DFT results

[WC] IrBa2O4 in I4/mmm, +2.4% shear strain between [100] and [001]: density of electronic states g(E) within roughly 0.2 eV on either side of the Fermi level = 0.537 states/eV per atom
[AM05+U] ZnSF in C2: computed band gap = 2.49 eV
[DFT-r2SCAN] AgSnP in R3m (remark: without LO-TO splitting): top zone-centre optical mode = 383 cm-1
[r2SCAN+SOC] Ta2GeSi3 in Cm: density of electronic states g(E) within roughly 0.2 eV on either side of the Fermi level = 0.254 states/eV per atom
[r2SCAN+D3(BJ)-ATM] Ag2SI4 in I4/m: effective mass of electrons = 0.61 m0
[SCAN] ε1-Cu3Ge in Pmmn, +1% biaxial strain in the (010) plane: computed band gap = 0.00 eV
[DFT-PBEsol] CaPbF6 (calcium hexafluoroplumbate) in Fm-3m, at 2 GPa: lowest zone-centre optic mode frequency (negative when imaginary) = -58.84 cm-1, mean clamped-ion dielectric constant = 2.092, isotropically averaged refractive index n(λ → ∞) = 1.446, Δn (ne − no) = 0.000
[PBEsol+D3] MgAu2SiSe2Te2 in C2 (remark: doubtful: it includes the strain energy of another functional's geometry): formation enthalpy = -0.28 eV per atom
[DFT (LDA)] ZnRh2Ti in Fm-3m: density of electronic states g(E) within roughly 0.2 eV on either side of the Fermi level = 0.168 states/eV per atom, Fermi-surface average of vF = 4.422 10⁵ m/s
[DFT-PBEsol] Al2InSc3N6 in Pmmm: isotropic aggregate VS = 5.476 km/s, Debye characteristic temperature from elastic data = 821.2 K
[DFT-HSE06] Ru2Pt3 in R-3m, +1.6% biaxial strain in the (0001) plane: computed band gap = 0.00 eV
[DFT-r2SCAN] NiSrCl6 in R-3m (remark: doubtful): effective mass of electrons = 0.46 m0
[DFT-PBEsol] NbTi5C3 in P31m (remark: without LO-TO splitting): top zone-centre optical mode = 663 cm-1
[DFT-PBEsol] Mg3CdS3Se in R3m (remark: without LO-TO splitting): top zone-centre optical mode = 374 cm-1
[DFT-PBEsol] RhZnF6 in R-3, +1.6% biaxial strain in the (0001) plane: density of electronic states g(E) within roughly 0.2 eV on either side of the Fermi level = 0.839 states/eV per atom, spin polarization around the Fermi energy = -95.41 %, highest spin moment of any atom = 0.573 μB, energy relative to the unstrained structure = 0.772 meV atom⁻¹, mean in-plane stress σ∥ (positive = tensile) = 0.577 GPa
[DFT-HSE06] PtB (platinum monoboride) in Pnma: computed band gap = 0.00 eV